First-principles data

Zn4Cu4Sr3 [Immm]
functional: DFT (r2SCAN)
r2SCAN superconducting coherence length in the clean limit: 1627 nm
r2SCAN London penetration depth λ_L in the clean limit: 49 nm
λ × mean-squared phonon energy: 66.6 meV²
Allen-Dynes logarithmic average frequency ω_ln calculated with the r2SCAN functional: 9.0 meV

Cr2MgS4 [Fd-3m]
functional: DFT (r2SCAN)
remark: without scattering by spins
lattice thermal conductivity κ_a at 300 K from r2SCAN BTE calculations: 20.89 W/(m K)
lattice contribution to the thermal conductivity along b at 300 K (Boltzmann transport, r2SCAN meta-GGA): 20.89 W/(m K)
lattice thermal conductivity κ_L in the c direction at 300 K from the phonon BTE with the r2SCAN functional: 20.89 W/(m K)
Tr(κ_L)/3 of the isotopically pure material at 300 K (BTE, r2SCAN functional): 21.30 W/(m K)
lattice thermal conductivity along the most conductive direction at 300 K (BTE, r2SCAN): 20.89 W/(m K)

PaCF [R-3m]
functional: DFT (r2SCAN)
atomic volume: 14.7 Å^3/atom

As2Se [P-3m1]
functional: r2SCAN+D4
E_form: -0.05 eV per atom